First-principles data

InGeTe2 (P21/c, No. 14); r2SCAN+rVV10; formation energy per atom -0.09 eV/atom
HfV3O6 (P1, No. 1); r2SCAN+U; formation energy per atom -2.83 eV/atom
HgTe2 (P-4m2, No. 115); r2SCAN+rVV10; formation energy per atom 0.16 eV/atom
BaPbFeMoO6 (R3m, No. 160); r2SCAN; formation energy per atom -2.12 eV/atom